Compound & System & Method & Remark & Decrease in IR intensity per cell (single-line equivalent, matched by peak height) [km/mol] \\
\hline
(0001) face of beta-Si3N4 carrying 6.0 NH2 sites and 6.0 NH sites per nm² & loss peak (mostly the N-H stretch of weakly hydrogen-bonded NH bonded to two Si) in the infrared difference spectrum (after less before, reacting groups only, field normal to the surface, 20 cm-1 line width) of the step N-H* + SiMe2(NMe2)2 → N-SiMe2(NMe2)* + HNMe2, cell area 1.5 nm² & r2SCAN+rVV10 & not checked against measurements; the product may have lower forms & 11 \\
otherwise H-covered Si(110) & loss peak (mostly the Si-H stretch of SiH bonded to three Si; the lower in wavenumber of 2 such) in the infrared difference spectrum (after less before, reacting groups only, field normal to the surface, 20 cm-1 line width) of the step SiH2CH3* → SiH* + CH4(g) (at two bonded surface atoms (Si-SiH2CH3 and Si-H)), 1.3 nm² cell & r2SCAN+rVV10 & not checked against measurements; this method's intensities are noisy on Si and Ge, and weak ones by twofold or more; the product may have lower forms & 5.7 \\